Computed values

Hf4CAs2N [P-3m1] was studied in r²SCAN, where its elastic constant (C11) equals 305 GPa, its elastic constant (C12) equals 101 GPa, its elastic constant (C13) equals 126 GPa, its elastic constant (C33) equals 359 GPa, its elastic constant (C44) equals 158 GPa and its elastic constant (C14) equals 0.1 GPa.

yttrium manganese fluoride (YMnF7) [P2_1/c] was studied in r2SCAN+U, where its elastic constant (C11) equals 123 GPa, its elastic constant (C12) equals 35.7 GPa, its elastic constant (C13) equals 49.9 GPa, its elastic constant (C22) equals 80.3 GPa, its elastic constant (C23) equals 42.2 GPa and its elastic constant (C33) equals 114 GPa.

Within r²SCAN, the V-W-Mo compound V3W4Mo [P4/mmm] is found to have an elastic constant (C11) of 442 GPa, an elastic constant (C12) of 186 GPa, an elastic constant (C13) of 180 GPa, an elastic constant (C33) of 457 GPa, an elastic constant (C44) of 71.9 GPa and an elastic constant (C66) of 72.3 GPa.

the Y-Rh-Pt compound Y8RhPt5 [I-4] was studied in r²SCAN, where its elastic constant (C16) equals -1.1 GPa.

Within r²SCAN, ZrInSn [Cmcm] is found to have an elastic constant (C44) of 45.7 GPa, an elastic constant (C55) of 91.4 GPa and an elastic constant (C66) of 60.9 GPa.

Within r2SCAN+U, calcium vanadium tungsten oxide (Ca2VWO6) [P2_1/c] is found to have an elastic constant (C46) of -2.0 GPa.

Within r2SCAN+rVV10, Pt1 S4 Se2 Ta2 [C2/m] is found to have an elastic constant (C11) of 41.3 GPa, an elastic constant (C12) of 12.3 GPa, an elastic constant (C13) of 22.2 GPa, an elastic constant (C22) of 179 GPa, an elastic constant (C23) of 28.3 GPa and an elastic constant (C33) of 171 GPa.

Magnéli phase Ti6O11 was studied in r2SCAN+U, where its elastic constant (C45) equals -12.9 GPa, its elastic constant (C46) equals -8.3 GPa and its elastic constant (C56) equals -8.4 GPa.

Zn2Ge2As3P [C2] was studied in r²SCAN, where its elastic constant (C46) equals 0.4 GPa.

Within r²SCAN, the Ca-Mg-Rh compound Ca5Mg4Rh4 [I4/m] is found to have an elastic constant (C11) of 80.1 GPa, an elastic constant (C12) of 41.2 GPa, an elastic constant (C13) of 42.4 GPa, an elastic constant (C33) of 76.5 GPa, an elastic constant (C44) of 30.2 GPa and an elastic constant (C66) of 31.5 GPa.

magnesium manganese vanadium oxide (MgMnV4O12) [C2] was studied in r2SCAN+U, where its elastic constant (C46) equals -9.4 GPa.

C12H8CuN10 [P2_1/c] was studied in r2SCAN+rVV10, where its elastic constant (C11) equals 18.9 GPa, its elastic constant (C12) equals 17.3 GPa, its elastic constant (C13) equals 12.8 GPa, its elastic constant (C22) equals 22.0 GPa, its elastic constant (C23) equals 17.5 GPa and its elastic constant (C33) equals 38.5 GPa.

O2 S1 Tm2 [P-3m1] was studied in r²SCAN, where its elastic constant (C11) equals 237 GPa, its elastic constant (C12) equals 101 GPa, its elastic constant (C13) equals 85.2 GPa, its elastic constant (C33) equals 234 GPa, its elastic constant (C44) equals 91.1 GPa and its elastic constant (C14) equals 7.4 GPa.

the Nb-Zn-In compound Nb6ZnIn [Cmmm] was studied in r²SCAN, where its elastic constant (C44) equals 42.5 GPa, its elastic constant (C55) equals 110 GPa and its elastic constant (C66) equals 109 GPa.

the Sr-Pd-Au-In compound Sr2PdAuIn4 [Amm2] was studied in r²SCAN, where its elastic constant (C11) equals 83.1 GPa, its elastic constant (C12) equals 52.4 GPa, its elastic constant (C13) equals 24.9 GPa, its elastic constant (C22) equals 102 GPa, its elastic constant (C23) equals 41.5 GPa and its elastic constant (C33) equals 66.0 GPa.

Cs2 Se4 Si1 [C2/m] was studied in r2SCAN+rVV10, where its elastic constant (C44) equals 4.9 GPa, its elastic constant (C55) equals 10.1 GPa, its elastic constant (C66) equals 6.0 GPa, its elastic constant (C15) equals 3.9 GPa, its elastic constant (C25) equals 1.1 GPa and its elastic constant (C35) equals -1.8 GPa.